Computed values

According to LAK with a full core hole on r²SCAN geometries, an O atom (neighbours Ga at 1.80 Å (which has 4 O), Ga at 1.88 Å (5 O), Zn at 1.92 Å (5 O)) in amorphous InGaZnO4 (defect-free, quenched sample 1, 1 eV broadening, energy scale calibrated to ZnO's measured peak) (remark: not checked against measurements; a learned potential made the glass) has a peak cross-section of the O K-edge absorption (1st of 4 peaks) of 0.92 Mb, a peak cross-section of the O K-edge absorption (2nd of 4 peaks) of 1.00 Mb, a peak cross-section of the O K-edge absorption (3rd of 4 peaks) of 0.74 Mb and a peak cross-section of the O K-edge absorption (4th of 4 peaks) of 0.39 Mb.